Calculated properties

Compound	Space group	System	Theory	Remark	Result	measured
antiperovskite SnSm3N	-	-	DFT (r2SCAN)	-	G-modulus 59 GPa; modulus of elasticity 145 GPa	-
CdAg4Tb	F-43m, #216	-	DFT (r2SCAN)	-	formation enthalpy -0.22 eV per atom	-
Hg3CdTe4	P-43m	interstitial S	r2SCAN+rVV10	-	binding energy of a single interstitial S atom -0.92 eV; ΔV on adding one S atom 0.8 Å³; change in total magnetization of the cell upon insertion of one S atom 0.00 Bohr magnetons	-
Bi4SeS5	C2/m	(001) surface	DFT (r2SCAN)	on (001), next to Bi and S	r2SCAN H2* dissociation barrier 0.85 eV; dissociative adsorption barrier of gas-phase H2 (r2SCAN) 0.791 eV; r2SCAN dissociative adsorption energy of H2 (adjacent fragments) 0.35 eV; r2SCAN transition-state energy for H2 dissociation 0.79 eV	-
Ru2ThB2	Fddd, #70	-	DFT (PBEsol)	-	mass density 10.41 g/cm³; energy above the lowest-energy combination of other phases -1 meV atom⁻¹; density of states at the Fermi energy 0.30 per eV per atom	-
FeSrSbO5	C2/c, #15	-	hybrid DFT (HSE06)	-	theoretical electronic band gap 3.98 eV	-
WMo	Fd-3m	(111) surface	DFT (r2SCAN)	-	work function φ 4.11 eV	-
MoBi24Sb7Te48	Cm, #8	-	r2SCAN+rVV10	the magnetic order is undecided	largest local moment 2.15 Bohr magnetons; J_s 0.01 T; magnetic energy difference ΔE = E_other − E_FM (lowest-energy other order) 0.0 meV per magnetic atom	-
Re2WTi	Fm-3m, #225	-	DFT (r2SCAN)	-	formation enthalpy -0.40 eV per atom	-
CdLiNaO2	C2/m, #12	-	DFT (r2SCAN)	-	net magnetization 0.00 Bohr magnetons per atom	-
Bi12Pd4Sr	Im-3, #204	-	r2SCAN+rVV10	-	G-modulus 18 GPa; modulus of elasticity 50 GPa	-
Be3N2	Ia-3	-	r2SCAN+rVV10	-	formation enthalpy -1.26 eV per atom	formation enthalpy -588.27 kJ/mol (298 K)
WMg3N4	Pmn2_1, #31	-	hybrid DFT (HSE06)	-	HSE06 minimum same-k energy spacing from the lowest conduction band to the next near the conduction band minimum (up to 5 eV) 0.10 eV	-
Sn2Sb2Se5	P-3m1, #164	-	r2SCAN+rVV10	-	net magnetization 0.00 Bohr magnetons per atom	-
8H-SiC	P6_3mc, #186	Al-on-Si substitution	the study of a defect (r2SCAN, against HSE06's band edges, with one trapped carrier's self-interaction removed)	-	energy of formation of the defect with the Fermi energy at the gap centre, in the growth limit that favours it 0.85 eV	-
Al2Mo3Nb3	R32, #155	(10-11) facet	DFT (r2SCAN)	on (10−11), C next to Nb, H to Mo and Nb	r2SCAN dissociative adsorption energy of CH4 (adjacent fragments) -0.62 eV	-
Nb3Cr2O12	P2_12_12, #18	-	DFT (r2SCAN)	-	largest local moment 1.57 Bohr magnetons; J_s 0.13 T; magnetic energy difference ΔE = E_other − E_FM (lowest-energy other order) 8 meV per magnetic atom	-
perovskite CaRbH3	-	-	DFT (r2SCAN)	-	mass density 2.32 g/cm³; energy above the lowest-energy combination of other phases 9 meV atom⁻¹; cohesive energy of the solid 2.46 eV per atom	-
GaRh4Si3	Pm, #6	-	DFT (r2SCAN)	-	G-modulus 96 GPa; modulus of elasticity 249 GPa	-
Ba2AgGa7	P-4m2	(111) surface	DFT (r2SCAN)	-	E_surf 0.79 J m⁻²	-
PdSe	R-3m, #166	-	r2SCAN+rVV10	-	G-modulus 18 GPa; modulus of elasticity 51 GPa	-
BaSiO3	R-3m	-	hybrid DFT (HSE06)	-	theoretical minimum direct energy gap 5.59 eV	-
Zn2CdTe3	Cc, #9	-	an optimally tuned hybrid (PBE-based, with a spin-orbit correction)	-	theoretical difference between the minimum direct gap and the fundamental gap with the optimally tuned hybrid functional 0.00 eV	-
PdNbB	Cmcm, #63	-	r2SCAN+rVV10	-	cell volume per atom 12.4 Å3/atom	-
zinc-blende BiGa	F-43m, #216	(110) facet	r2SCAN+rVV10	-	work function φ 4.16 eV	-
AlAgTeS	Cc, #9	-	r2SCAN+rVV10	-	formation enthalpy -0.62 eV per atom	-
SnMgRb2Te4	I-42m, #121	(110) facet	DFT (r2SCAN)	-	E_surf 0.18 J m⁻²	-
Sr3Pd4In4	Immm	-	DFT (r2SCAN)	-	net magnetization 0.00 Bohr magnetons per atom	-
CrHfSi	Pnma, #62	-	DFT (r2SCAN)	-	theoretical electronic band gap 0.00 eV	-
IrFe7	P-6m2, #187	-	DFT (r2SCAN)	-	{0001} Wulff area fraction 0.8 %	-
GaFe8	R-3, #148	-	DFT (r2SCAN)	-	bulk modulus 166 GPa	-
NiAs-type CoSb	-	-	DFT (r2SCAN)	-	largest local moment 0.72 Bohr magnetons; J_s 0.00 T; Fermi-level spin polarization magnitude 0.00 %; magnetic energy difference ΔE = E_other − E_FM (lowest-energy other order) -14 meV per magnetic atom	-